Calculated properties

| crystal | space group | case | functional | remark | formation enthalpy [eV atom⁻¹] |
|---|---|---|---|---|---|
| Hg₃CdS₂Se₂ | Cmm2 | - | GGA-PBEsol | - | -0.31 |
| RhCoAl2 | P4/mmm | P4/mmm order with 67% unlike pairs | GGA-PBEsol | - | -0.84 |
| AlTa₂W₅ intermetallic | Pm | - | r²SCAN | - | -0.02 |
| In₆GaAs₇ (indium gallium arsenide) | R3 | - | GAM | - | -0.14 |
| Lu6ZnIn2 | P-62m | - | GGA-PBEsol | - | -0.27 |
| PbSbSe₂I | C2/m | - | HSE06 | - | -0.47 |
| ZnGe2O5 | C2/c | - | MACE-MPA-0 (machine-learned potential) | - | -1.72 |
| MnW₃Co₈ intermetallic | P4̄m2 | - | SevenNet-l3i5 (machine-learned potential) | - | -0.07 |
| HfSn₂S₃Se₃ | R3 | - | MACE-MPA-0 (machine-learned potential) | doubtful: it includes the strain energy of another functional's geometry | -0.68 |
| Pd₇Si (palladium silicide) | Fm3̄m | - | r²SCAN | - | -0.20 |
| PtPdSe₃S | C2/m | ordered P1̄ structure with 46% unlike-atom pairs | r2SCAN+D3(BJ) | - | -0.39 |
| Hf3Nb2N5 | C2/m | - | LAK | doubtful: it includes the strain energy of another functional's geometry | -1.51 |
| Pd₃V₂S₈ (palladium vanadium sulfide) | P3̄m1 | - | r2SCAN+SOC | doubtful: it includes the strain energy of another functional's geometry | -0.71 |
| VPbO₂ (vanadium lead oxide) | R3̄m | - | mBEEF | doubtful: it includes the strain energy of another functional's geometry | -1.86 |
| VMnCo₆ intermetallic | P6̄m2 | - | WC | doubtful: it includes the strain energy of another functional's geometry | -0.10 |
| CdBr2 | - | sheet | GGA-PBEsol | - | -1.01 |